## tetragonal Al₂GaTi₅ (I4/mmm)
r²SCAN results
calculated Eg: 0.00 eV

## monoclinic Rh₂Sb₂TiZr (Pm)
r²SCAN results
avg. Bader vol. (Zr): 14.5 Å^3
avg. Bader vol. (Ti): 11.3 Å^3
avg. Bader vol. (Rh): 21.7 Å^3
avg. Bader vol. (Sb): 25.1 Å^3